Computed values

Within DFT (r2SCAN), the (001) surface plane of Mn-Ni compound MnNi2 [I41/amd, No. 141] (d_slab = 10.8 Å) is found to have a ⟨dNN⟩ of 2.461 Å, a height difference between the highest and lowest nuclei in the film of 9.175 Å and a shortest interatomic contact of 2.417 Å.
Within hybrid DFT (HSE06), KAsF6(11-20) surface [R-3m, No. 166] (d_slab = 7.5 Å) is found to have a ⟨dNN⟩ of 1.870 Å, a height difference between the highest and lowest nuclei in the film of 6.342 Å and a shortest interatomic contact of 1.717 Å.
Within DFT (r2SCAN), the (001) surface plane of Zn2WO4 (zinc tungsten oxide) [C2/c, No. 15] (d_slab = 8.7 Å) is found to have a ⟨dNN⟩ of 1.858 Å, a height difference between the highest and lowest nuclei in the film of 7.521 Å and a shortest interatomic contact of 1.759 Å.
Within DFT-PBEsol, a (100)-oriented film of Y2NBi (approximately 11 Å thick, indexed in the ordered unit cell, with La on the outermost Y sites) is found to have a ⟨dNN⟩ of 2.465 Å, a separation of the outermost nuclei along the surface normal of 9.539 Å and a dNN between a substituted site and the rest of the film of 2.442 Å.
Within DFT (r2SCAN), the (001) surface of Sb3Te2Se2 [C2/m] (14.3 Å film) is found to have a ⟨dNN⟩ of 2.807 Å, a height difference between the highest and lowest nuclei in the film of 13.47 Å and a shortest interatomic contact of 2.698 Å.
Within DFT-PBEsol, a (110)-oriented film of Sc-Ni compound ScNi (t ≈ 9 Å, outermost Ni atoms replaced with Pd) is found to have a ⟨dNN⟩ of 2.677 Å, a separation of the outermost nuclei along the surface normal of 6.914 Å and a dNN between a substituted site and the rest of the film of 2.669 Å.
Ag2HgGeSSe3(010) surface [Cm, No. 8] (d_slab = 4.1 Å) was studied in hybrid DFT (HSE06), where its ⟨dNN⟩ equals 2.335 Å, its height difference between the highest and lowest nuclei in the film equals 4.182 Å and its shortest interatomic contact equals 2.258 Å.
The (001) surface plane of Sr-Ca compound Sr8Ca [I4/mmm, No. 139] (d_slab = 5.9 Å) was studied in DFT (r2SCAN), where its ⟨dNN⟩ equals 4.098 Å, its height difference between the highest and lowest nuclei in the film equals 2.955 Å and its shortest interatomic contact equals 4.034 Å.
Within DFT (r2SCAN), the (100) surface of Sr2CuO2ClBr [I4mm] (5.9 Å film) is found to have a ⟨dNN⟩ of 2.449 Å, a height difference between the highest and lowest nuclei in the film of 4.139 Å and a shortest interatomic contact of 1.874 Å.
The (11-20) surface of CdHg4Se2Te3 [R3m] (4.5 Å film) was studied in DFT (r2SCAN), where its ⟨dNN⟩ equals 2.684 Å, its height difference between the highest and lowest nuclei in the film equals 3.005 Å and its shortest interatomic contact equals 2.593 Å.
The (11-20) surface plane of Mn-Ir compound MnIr3 [P-6m2, No. 187] (d_slab = 4.0 Å) was studied in DFT-PBEsol, where its ⟨dNN⟩ equals 2.334 Å, its height difference between the highest and lowest nuclei in the film equals 2.571 Å and its shortest interatomic contact equals 1.942 Å.
Bi3AsS3(010) surface [P21/m, No. 11] (d_slab = 8.2 Å) was studied in hybrid DFT (HSE06), where its ⟨dNN⟩ equals 2.603 Å, its height difference between the highest and lowest nuclei in the film equals 6.419 Å and its shortest interatomic contact equals 2.489 Å.